DFT results

Calculations on a tantalum dopant on a niobium site (Ta_Nb) in C15 Cr₂Nb [Fd3̄m] (1/8 substitution) with GGA-PBE yield a substitution energy of -0.25 eV.
Calculations on a zinc dopant on an aluminum site (Zn_Al) in ordered Al₀.₂₅In₀.₇₅As [P4̄3m] (1/4 substitution) with DFT-LDA (remark: doubtful: it includes the strain energy of another functional's geometry) yield a substitution energy of 1.29 eV.
Calculations on an arsenic dopant on a selenium site (As_Se) (site 3 of 6) in ordered PtS₀.₂₅Se₁.₅Te₀.₂₅ [P3m1] (1/24 substitution) with optB88-vdW (remark: doubtful: it includes the strain energy of another functional's geometry) yield a substitution energy of 0.23 eV.
Calculations on a bismuth dopant on a tin site (Bi_Sn) in ordered Si₀.₅Ge₀.₃₇₅Sn₀.₁₂₅ [R3m] (1/4 substitution) with GGA-PBE yield a substitution energy of 0.94 eV.
Calculations on a gallium dopant on a silicon site (Ga_Si) in B20 rhodium silicide (1/16 substitution) with GGA-PBE (remark: doubtful) yield a substitution energy of 0.21 eV.
With PET-OMat-S (machine-learned potential), we obtain for Al substituting for Si in MoSiC2 [P63mc] (1 in 8) a substitution energy of 0.34 eV.
With PET-OMat-S+D3(BJ) (machine-learned potential), we obtain for a tellurium dopant on a sulfur site (Te_S) (next to 3 Cd and 3 Zn) in ZnCdMgS₃ [P3m1] (1/12 substitution) a substitution energy of 1.35 eV.
Calculations on Sc substituting for Ta (site 2 of 2) in Hf2Ta2NbC5 [Cm] (1 in 6) with GGA-PBE (remark: doubtful: it relaxed to a cell whose proportions differ from the given one's by over 8%) yield a substitution energy of -0.53 eV.
With PBE+D3, we obtain for Pb substituting for Al (next to 3 As and 1 P) in GaAl2P2As [P3m1] (1 in 8) (remark: doubtful: the cell isn't fully relaxed) a substitution energy of 2.40 eV.
With PET-OMat-S+D3(BJ) (machine-learned potential), we obtain for a lead dopant on an indium site (Pb_In) (5-fold site) in indium oxide [R3m] (1/14 substitution) a substitution energy of 2.15 eV.
Calculations on Cu substituting for Mn in MnNiGa [P63/mmc] (1 in 12) with GGA-PBEsol yield a substitution energy of 0.13 eV.
Calculations on a fluorine dopant on an oxygen site (F_O) in hafnium oxide [P3̄m1] (1/18 substitution) with SevenNet-0+D3(BJ) (machine-learned potential) yield a substitution energy of 0.79 eV.
Calculations on an aluminum dopant on a magnesium site (Al_Mg) (site 2 of 3) in SnMgO₂ [Pm] (1/6 substitution) with PBEsol+D3(BJ) (remark: doubtful: it includes the strain energy of another functional's geometry) yield a substitution energy of 0.84 eV.
Calculations on an indium dopant on a tin site (In_Sn) in SnGe₂Te₃ [Cm] (1/4 substitution) with vdW-DF2 (remark: doubtful: it includes the strain energy of another functional's geometry) yield a substitution energy of 0.37 eV.
With SCAN, we obtain for an antimony dopant on a germanium site (Sb_Ge) (site 2 of 2) in Ge₅HfN₈ [I4̄] (1/10 substitution) (remark: doubtful: it includes the strain energy of another functional's geometry) a substitution energy of 2.48 eV.
Calculations on a lanthanum dopant on a strontium site (La_Sr) in SrLi₂ [Fd3̄m] (1/16 substitution) with PET-OMAD-S (machine-learned potential) yield a substitution energy of 0.77 eV.